Computed values

r²SCAN predicts that a Ti-for-Si substitution in RhSi in Pnma, no. 62 has a Bader charge of Ti of 1.51 e, a magnetic moment of Ti of 0 μB, a relaxation volume of 5.1 Å³, a shortest Ti-Rh distance of 2.44 Å and a shortest Ti-Si distance of 2.73 Å.

r²SCAN on r²SCAN+rVV10 geometries gives a surface Ti atom (bonded to 9 Ti, and to O, F and C of the adsorbate; level with the adsorbate-free surface's top heavy atom) beside reacted hexafluoroacetylacetone (enol) (split into C5HF4O2 (on Ti), 2 × F (on Ti) and H (on Ti)) on uncovered (0001) face of titanium (coverage 0.84 per nm²) (remark: other products may be lower) a Bader charge of Ti (ground state) of 0.38 e and a Bader charge of Ti (with the core hole, counting its charge) of -0.19 e.

r²SCAN on r²SCAN+rVV10 geometries gives a surface Ti atom (bonded to 3 N, and to 2 O of the adsorbate; 0.9 Å above the adsorbate-free surface's top heavy atom) beside intact adsorbed RuO4 on (111) face of TiN with NH filling all positions of the missing next nitrogen layer (coverage 1.08 per nm²) (remark: an idealized termination; a bond of the surface opens) a Bader charge of Ti (ground state) of 2.14 e and a Bader charge of Ti (with the core hole, counting its charge) of 1.82 e.

r²SCAN on r²SCAN+rVV10 geometries gives a surface Ti atom (bonded to 5 O, and to I of the adsorbate; 1.6 Å below the adsorbate-free surface's top heavy atom; one of 3 alike) beside intact adsorbed HfI4 on hydroxylated anatase TiO₂(001) slab with 4.7 terminally bound OH per nm² of surface (coverage 0.78 per nm²) (remark: the real surface's full reconstruction is left out; less sure, as electrons probably drifted into a level that the hole pulls down) a Bader charge of Ti (with the core hole, counting its charge) of 2.05 e.

r²SCAN predicts that Ti at a substitutional site in W in Pm-3n, no. 223 (the lowest of the inequivalent sites) has a Bader charge of Ti of 1.29 e, a magnetic moment of Ti of 0 μB, a relaxation volume of -0.3 Å³ and a shortest Ti-W distance of 2.52 Å.

r²SCAN on r²SCAN+rVV10 geometries gives a Ti atom (in Cl3Ti; bonded to 3 Cl, and to P of the surface) of the adsorbed product of the step TiCl4 → TiCl3* + Cl* on bare (110) face of InP (coverage 0.68 per nm²) (remark: the product may have lower forms; less sure, as electrons probably drifted into a level that the hole pulls down) a Bader charge of Ti (with the core hole, counting its charge) of 1.50 e and an adsorbate's gain of Bader electrons with the core hole (which overstates the charge transfer) of 0.94.

r²SCAN on r²SCAN+rVV10 geometries predicts that a surface Ti atom (bonded to 8 Si, and to Si and Br of the adsorbate; level with the adsorbate-free surface's top heavy atom; one of 2 alike) beside reacted SiBr4 (split into Br2Si (on Si and Ti) and 2 × Br (on Ti)) on pristine (001) facet of C54-type TiSi₂ (coverage 0.64 per nm²) (remark: the thin slab distorts; the surface is metastable, as it has a lower form; other products may be lower) has a Bader charge of Ti (ground state) of 1.27 e, a Bader charge of Ti (with the core hole, counting its charge) of 0.86 e and a range of the initial-state Ti 2p3/2 shifts over the like atoms (highest less lowest) of 0.11 eV.

r²SCAN predicts that a Ti atom (bonded to 1 H at 1.82 Å and 3 N at 2.05 to 2.11 Å; bonded to the added H; in the electrode's outer plane that the polarization points towards) at interstitial H (1.8 Å into the orthorhombic Hf0.5Zr0.5O2 from the electrode's outer plane that the polarization points towards) in a stack of orthorhombic Hf0.5Zr0.5O2 between TiN(111) electrodes (remark: one small model of the interface; the stack's own moments are left out) has a Bader charge of Ti (ground state) of 1.43 e.